Simulation summary

formula	space group	theory	remark	magnetic moment per atom [μB per atom]
monoclinic In4TiGe3O14	P21/m	r²SCAN	-	0.00
monoclinic OsPS	P21/c	r²SCAN	-	0.00
CsSn2I5	I4/mcm	r2SCAN+rVV10	-	0.00
tetragonal ordered Sr0.2Ca0.8O	I4/m	r2SCAN+rVV10	-	0.00
tetragonal TcO2	P42/mnm	r²SCAN	-	0.00
cubic LaRh	Pm-3m	GGA-PBE	-	0.00
NbOCl3	P-421m	r2SCAN+rVV10	-	0.00
tetragonal BaAg2Ge2	I4/mmm	r²SCAN	-	0.00
Cu4Zn2Sc2S7	P3m1	r²SCAN	-	0.00
orthorhombic PbGe13O28	Cmmm	r2SCAN+rVV10	-	0.00
CeZr3	Pm-3m	GGA-PBE	-	0.00
tetragonal ZrNiSiAs	P4/nmm	r²SCAN	the magnetic order is undecided	0.10
Cd3PCl3	P-3m1	r2SCAN+rVV10	-	0.00
Sr2CoMnO6	Fm-3m	r2SCAN+U	-	0.71
monoclinic TaS2I2	C2/m	HSE06+D3	-	0.00
cubic ScTaF8	Pm-3m	r2SCAN+rVV10	-	0.00
rhombohedral CsPa2Sc2As5	R-3m	GGA-PBE	-	0.00
tetragonal Pb2HfO6	P42/mnm	HSE06+D3	-	0.00
monoclinic PON	Cc	r²SCAN	-	0.00
rhombohedral Sr2Ir3Ga	R-3m	r²SCAN	-	0.00
orthorhombic NaCuO2	Cmcm	BEEF-vdW	-	0.00
SrNiO3	C2/m	r2SCAN+U	-	0.00
layered LiRhO2	-	r2SCAN+rVV10	-	0.00
orthorhombic BaCaYAlPo5	Cmc21	r2SCAN+rVV10	-	0.00